triclinic SnIn2Se5 in P1 by r²SCAN+rVV10 → stiffness matrix element C11 53.5 GPa, stiffness matrix element C12 9.5 GPa, stiffness matrix element C13 17.1 GPa, stiffness matrix element C22 20.1 GPa, stiffness matrix element C23 12.7 GPa, stiffness matrix element C33 43.5 GPa
Ti5Ir3 in P4/mmm by DFT (r2SCAN) → stiffness matrix element C11 262 GPa, stiffness matrix element C12 179 GPa, stiffness matrix element C13 171 GPa, stiffness matrix element C33 243 GPa, stiffness matrix element C44 118 GPa, stiffness matrix element C66 106 GPa
LiNdGe2 in Pnma by DFT (r2SCAN) → stiffness matrix element C44 54.5 GPa, stiffness matrix element C55 39.8 GPa, stiffness matrix element C66 62.8 GPa
monoclinic AgPd in C2/m by DFT (r2SCAN) → stiffness matrix element C46 16.3 GPa
CoAl2Si2 in C2/m by DFT (r2SCAN) → stiffness matrix element C11 284 GPa, stiffness matrix element C12 87.4 GPa, stiffness matrix element C13 70.8 GPa, stiffness matrix element C22 213 GPa, stiffness matrix element C23 88.1 GPa, stiffness matrix element C33 238 GPa
monoclinic Pt2SrAs2 in P2_1/c by DFT (r2SCAN) → stiffness matrix element C46 0.8 GPa
cubic perovskite HfSrO3 by DFT (r2SCAN) → stiffness matrix element C11 368 GPa, stiffness matrix element C12 78.2 GPa, stiffness matrix element C44 87.1 GPa
orthorhombic Al5Si in Cmmm by DFT (r2SCAN) → stiffness matrix element C11 127 GPa, stiffness matrix element C12 83.3 GPa, stiffness matrix element C13 63.2 GPa, stiffness matrix element C22 127 GPa, stiffness matrix element C23 72.6 GPa, stiffness matrix element C33 134 GPa
C40H26Br2 in C2 by r²SCAN+rVV10 → stiffness matrix element C44 4.6 GPa, stiffness matrix element C55 4.3 GPa, stiffness matrix element C66 3.3 GPa, stiffness matrix element C15 -3.6 GPa, stiffness matrix element C25 0.8 GPa, stiffness matrix element C35 -0.4 GPa
tetragonal Cu4Mg in I4/m by DFT (r2SCAN) → stiffness matrix element C11 169 GPa, stiffness matrix element C12 83.7 GPa, stiffness matrix element C13 106 GPa, stiffness matrix element C33 140 GPa, stiffness matrix element C44 74.8 GPa, stiffness matrix element C66 53.3 GPa
monoclinic AlGaTi4 in C2/m by DFT (r2SCAN) → stiffness matrix element C46 2.0 GPa
tetragonal TaRuMgO6 in P4_2nm by DFT (r2SCAN) → stiffness matrix element C11 251 GPa, stiffness matrix element C12 179 GPa, stiffness matrix element C13 128 GPa, stiffness matrix element C33 404 GPa, stiffness matrix element C44 94.9 GPa, stiffness matrix element C66 194 GPa
rhombohedral GeTe in R-3m by r²SCAN+rVV10 → stiffness matrix element C11 97.6 GPa, stiffness matrix element C12 21.1 GPa, stiffness matrix element C13 7.1 GPa, stiffness matrix element C33 31.4 GPa, stiffness matrix element C44 11.5 GPa, stiffness matrix element C14 -0.2 GPa
monoclinic ReCsO2Cl4 in P2_1/c by DFT (r2SCAN) → stiffness matrix element C11 14.9 GPa, stiffness matrix element C12 7.6 GPa, stiffness matrix element C13 5.9 GPa, stiffness matrix element C22 12.8 GPa, stiffness matrix element C23 6.0 GPa, stiffness matrix element C33 15.4 GPa
orthorhombic ZnCaSrP2 in Cmc2_1 by DFT (r2SCAN) → stiffness matrix element C44 25.7 GPa, stiffness matrix element C55 37.3 GPa, stiffness matrix element C66 37.1 GPa
monoclinic ZnCu2Ni4 in C2/m by DFT (r2SCAN) → stiffness matrix element C11 289 GPa, stiffness matrix element C12 165 GPa, stiffness matrix element C13 114 GPa, stiffness matrix element C22 243 GPa, stiffness matrix element C23 157 GPa, stiffness matrix element C33 287 GPa
orthorhombic Zn3Er in Pnma by DFT (r2SCAN) → stiffness matrix element C11 117 GPa, stiffness matrix element C12 61.7 GPa, stiffness matrix element C13 66.4 GPa, stiffness matrix element C22 156 GPa, stiffness matrix element C23 47.7 GPa, stiffness matrix element C33 142 GPa
tetragonal MnFe2Si in P4/mmm by DFT (r2SCAN) → stiffness matrix element C11 261 GPa, stiffness matrix element C12 186 GPa, stiffness matrix element C13 142 GPa, stiffness matrix element C33 262 GPa, stiffness matrix element C44 121 GPa, stiffness matrix element C66 175 GPa
La8PtAu2 in C2/m by DFT (r2SCAN) → stiffness matrix element C11 58.0 GPa, stiffness matrix element C12 28.6 GPa, stiffness matrix element C13 30.9 GPa, stiffness matrix element C22 61.2 GPa, stiffness matrix element C23 39.0 GPa, stiffness matrix element C33 57.8 GPa
tetragonal Mn2CaSi2 in I4/mmm by DFT (r2SCAN) → stiffness matrix element C11 147 GPa, stiffness matrix element C12 13.1 GPa, stiffness matrix element C13 39.5 GPa, stiffness matrix element C33 168 GPa, stiffness matrix element C44 61.1 GPa, stiffness matrix element C66 49.6 GPa
LiZnAsO4·H2O in Pna21 by DFT (r2SCAN) → stiffness matrix element C11 70.6 GPa, stiffness matrix element C12 33.5 GPa, stiffness matrix element C13 19.2 GPa, stiffness matrix element C22 56.4 GPa, stiffness matrix element C23 14.2 GPa, stiffness matrix element C33 66.5 GPa
FePt3Sb8 in P2/m by DFT (r2SCAN) → stiffness matrix element C11 145 GPa, stiffness matrix element C12 95.5 GPa, stiffness matrix element C13 63.0 GPa, stiffness matrix element C22 141 GPa, stiffness matrix element C23 44.4 GPa, stiffness matrix element C33 231 GPa
rhombohedral GaTi2N in R3m by DFT (r2SCAN) → stiffness matrix element C11 333 GPa, stiffness matrix element C12 77.5 GPa, stiffness matrix element C13 98.0 GPa, stiffness matrix element C33 314 GPa, stiffness matrix element C44 119 GPa, stiffness matrix element C14 -10.2 GPa
triclinic C16H15CdClN2O2S in P-1 by r²SCAN+rVV10 → stiffness matrix element C45 -1.3 GPa, stiffness matrix element C46 -0.6 GPa, stiffness matrix element C56 -2.5 GPa
monoclinic MoO9HS2 in P2_1/c by r²SCAN+U+rVV10 → stiffness matrix element C44 64.1 GPa, stiffness matrix element C55 25.4 GPa, stiffness matrix element C66 22.6 GPa, stiffness matrix element C15 -3.1 GPa, stiffness matrix element C25 7.3 GPa, stiffness matrix element C35 -7.2 GPa
Mg2Rh5B3 in P4/mbm by DFT (r2SCAN) → stiffness matrix element C11 312 GPa, stiffness matrix element C12 240 GPa, stiffness matrix element C13 118 GPa, stiffness matrix element C33 462 GPa, stiffness matrix element C66 116 GPa
C15 Pt2Ca by DFT (r2SCAN) → stiffness matrix element C11 214 GPa, stiffness matrix element C12 115 GPa, stiffness matrix element C44 76.8 GPa
monoclinic Fe3P2O10H2 in P2_1/c by r²SCAN+U → stiffness matrix element C44 54.1 GPa, stiffness matrix element C55 62.8 GPa, stiffness matrix element C66 68.0 GPa, stiffness matrix element C15 10.1 GPa, stiffness matrix element C25 1.5 GPa, stiffness matrix element C35 3.4 GPa
LaCuZn11 in C2/m by DFT (r2SCAN) → stiffness matrix element C46 0.4 GPa
Hf2Pd2Au in Cmcm by DFT (r2SCAN) → stiffness matrix element C44 36.3 GPa, stiffness matrix element C55 59.8 GPa, stiffness matrix element C66 54.2 GPa
Ca2Au4Zn5 in Fmmm by DFT (r2SCAN) → stiffness matrix element C44 23.9 GPa, stiffness matrix element C55 36.4 GPa, stiffness matrix element C66 31.2 GPa
NiPtCu2 in C2/m by DFT (r2SCAN) → stiffness matrix element C11 322 GPa, stiffness matrix element C12 126 GPa, stiffness matrix element C13 143 GPa, stiffness matrix element C22 343 GPa, stiffness matrix element C23 153 GPa, stiffness matrix element C33 305 GPa